## gaseous MoCl5(NHMe), name: pentachloro(methylamido)molybdenum
binary-encounter-Bethe (BEB) theory on Hartree-Fock orbitals with an ωB97M-V threshold results
remark: not checked against measurements; Hartree-Fock's electronic state may differ from DFT's
rate coefficient for ionization by electron impact (Maxwell–Boltzmann distribution, k_BT_e = 2 eV): 3.7e-16 m³/s
rate coefficient for ionization by electron impact (Maxwell–Boltzmann distribution, k_BT_e = 3 eV): 3.7e-15 m³/s
rate coefficient for ionization by electron impact (Maxwell–Boltzmann distribution, k_BT_e = 5 eV): 2.8e-14 m³/s
rate coefficient for ionization by electron impact (Maxwell–Boltzmann distribution, k_BT_e = 10 eV): 1.6e-13 m³/s